r2SCAN+rVV10 run on ordered Mg0.5Cd0.5O (001) (Pmmn, no. 59), 12.8 Å thin film finished: E_vac − E_CBM = 4.20 eV
MACE-MPA-0 (machine-learned potential) run on NbSi7N8O4 (P1, no. 1), middle dopant pair finished: pair binding energy (negative = bound) = -0.272 eV
hybrid DFT (HSE06) run on Ca4ZnO5 (I4, no. 79) finished: lattice parameter along the a axis = 7.390 Å, unit-cell parameter c = 4.784 Å, crystallographic density D_x = 3.886 g cm⁻³, average nearest-neighbour interatomic distance = 2.241 Å, minimum nearest-neighbour distance = 2.050 Å
HISS run on strontium hydride iodide (SrHI), S replacing I in a sheet, on 1 of 8 sublattice sites (remark: doubtful) finished: E_vac − E_CBM = 5.34 eV
DFT-PBEsol run on WP4 (C2/c, no. 15), As replacing P (next to 2 P and 2 W), on 1 of 24 sublattice sites finished: DOS near E_F (about ±0.4 eV) = 0.155 states/eV per atom
r2SCAN+D3(BJ) run on SnHfNb2S8 (P2/m, no. 10), neutral S vacancy (next to 1 Hf and 2 Nb), 24-atom supercell, referenced to the pure elements finished: formation energy = 2.94 eV
DFT (r2SCAN) run on BaIn2As2 (P2/m, no. 10), Ge replacing As (site 2 of 4), on 1 of 16 sublattice sites finished: lattice parameter along the a axis = 10.32 Å, b lattice parameter = 4.353 Å, unit-cell parameter c = 13.47 Å, average distance from the dopant site to its 3 nearest neighbors = 2.663 Å, relative change in mean atomic volume = 0.209 %
hybrid DFT (HSE06) run on InAl4N4As (I-4) finished: V/N = 13.2 Å³ per atom
DFT-PBEsol run on Ti4P5 (I4/m) finished: V/N = 16.0 Å³ per atom
hybrid DFT (HSE06) run on Y6GeTe3Se2 (010) (C2/m, no. 12), 6.2 Å thin film finished: E_vac − E_F = 2.67 eV
hybrid DFT (HSE06) run on Sc2TiGa9 (P4/mmm, no. 123), neutral Ti on the Ga site (site 3 of 4), 24-atom host supercell finished: DOS near E_F (about ±0.4 eV) = 0.356 states/eV per atom
MS0 run on Hf3Zr3TiN8 (R-3m), neutral C interstitial, 60-atom cell, from the pure elements (remark: doubtful: it includes the strain energy of another functional's geometry) finished: formation energy = 3.90 eV
WC run on ordered Mg2Si0.25Sn0.75 (111) (Pm-3m, no. 221), 11.5 Å thin film (remark: doubtful: it includes the strain energy of another functional's geometry) finished: γ_surf = 0.58 J/m^2
DFT (r2SCAN) run on MgPb2S2Se (P3m1), neutral S vacancy (next to 3 Mg and 3 Pb), 24-atom cell finished: theoretical gap between the highest occupied and lowest unoccupied levels = 0.415 eV
rev-vdW-DF2 run on ordered Bi4Se2.5S0.5 (C2/m, no. 12) finished: crystallographic density D_x = 8.222 g cm⁻³, average nearest-neighbour interatomic distance = 2.964 Å, lattice parameter along the a axis = 26.83 Å, b lattice parameter = 4.287 Å, unit-cell parameter c = 7.401 Å, conventional unit-cell parameter β = 95.15 °
WC run on Pd5Ag7 (100) (C2/m, no. 12), 12.9 Å thin film finished: E_vac − E_F = 4.92 eV
r2SCAN+rVV10 run on Co8Al7W (Cmmm, no. 65), middle dopant pair (remark: doubtful: it includes the strain energy of another functional's geometry) finished: pair binding energy (negative = bound) = -0.431 eV
rSCAN run on plattnerite (lead(IV) oxide), Rh replacing Pb, on 1 of 8 sublattice sites finished: maximum spin magnetic moment on a single atom = 0.694 μ_B
AM05 run on Cd4Zn3S5Te2 (R3m, no. 160), neutral Te on the Cd site (site 2 of 4), 42-atom supercell, referenced to the pure elements (remark: doubtful: it includes the strain energy of another functional's geometry) finished: formation energy = 2.73 eV
WC run on MgPb2SnSe4 (C2/m), (010) surface, 10.4 Å film finished: IP = 4.38 eV
HISS run on Ag2IrF6 (P-31m, no. 162), Co replacing Ag, on 1 of 6 sublattice sites finished: total spin moment per cell = 5 μ_B, maximum spin magnetic moment on a single atom = 2.774 μ_B
DFT (r2SCAN) run on Fe4NiAl5 (P4/mmm, no. 123) (remark: doubtful: it relaxed to a cell whose proportions differ from the given one's by over 8%) finished: formation energy per atom = -0.25 eV/atom
DFT (LDA) run on Sc2Se (P6_3/mmc, no. 194), Zr replacing Sc, on 1 of 16 sublattice sites (remark: doubtful: it includes the strain energy of another functional's geometry) finished: substitution energy = 0.16 eV
DFT-PBEsol run on Hf3TiC2N2 (P4/mmm, no. 123), neutral N on the C site (next to 6 Hf), 32-atom host supercell finished: DOS near E_F (about ±0.4 eV) = 0.299 states/eV per atom
DFT-PBEsol run on La2Au3AgSi4 (P-4m2), neutral Si vacancy (site 2 of 3), 30-atom cell finished: DOS near E_F (about ±0.4 eV) = 0.363 states/eV per atom
revPBE0 run on CsRbTe3 (Cc), As substituting for Te (5-fold site), 1 in 18 finished: total spin moment per cell = 1 μ_B, maximum spin magnetic moment on a single atom = 0.352 μ_B
r2SCAN+rVV10 run on LiAgMoO4 (I-4) (remark: doubtful) finished: orientationally averaged effective hole mass (harmonic average) = 3.401 m0
PET-OMAD-S (machine-learned potential) run on Nb2Si3C5 (P3m1) finished: G_Hill = 80.29 GPa, VRH Young's modulus = 212.2 GPa, elastic stiffness constant C11 = 345.4 GPa, elastic stiffness constant C12 = 104.5 GPa, elastic stiffness constant C13 = 123.3 GPa, elastic stiffness constant C33 = 397.8 GPa
GFN1-xTB (tight binding) run on Cu2HgBr3I (Cm, no. 8) finished: theoretical widest gap in the density of states around E_F = 2.625 eV, theoretical gap between the highest occupied and lowest unoccupied levels = 2.625 eV
PET-OMat-S (machine-learned potential) run on SrMg2PtGe (I4mm), neutral Ge vacancy, 25-atom cell, from the pure elements finished: formation energy = 1.42 eV
optPBE-vdW run on ordered Ge0.875Si0.125 (Pm, no. 6), neutral Si vacancy, 32-atom host supercell finished: theoretical gap between the highest occupied and lowest unoccupied levels = 0.000 eV
hybrid DFT (HSE06) run on Y2SiS (I4_1/amd, no. 141) finished: DOS near E_F (about ±0.4 eV) = 0.159 states/eV per atom, G_Hill = 55.22 GPa, VRH Young's modulus = 134.0 GPa, elastic stiffness constant C11 = 192.8 GPa, elastic stiffness constant C12 = 24.37 GPa, elastic stiffness constant C13 = 22.76 GPa